First-principles data

- L12 AgCu₃, (111) facet, thickness t = 8.6 Å: DFT (r2SCAN) electron work function 4.71 eV
- C₂InV₃ in P6₃/mmc, neutral In antisite on the vanadium site (3-fold site), supercell of 48 atoms: r2SCAN+SOC density of electronic states g(E) within roughly 0.4 eV on either side of the Fermi level 0.577 states/eV per atom
- GaIn₈Pt₃ in Pm3̄m, Co at the Pt position, on 1 of 6 sublattice sites: DFT (r2SCAN) density of electronic states g(E) within roughly 0.4 eV on either side of the Fermi level 0.386 states/eV per atom
- SnGe13 in R3m, neutral Ge vacancy (site 12 of 13), 42-atom cell: hybrid DFT (HSE06) theoretical energy gap between occupied and unoccupied states 0.000 eV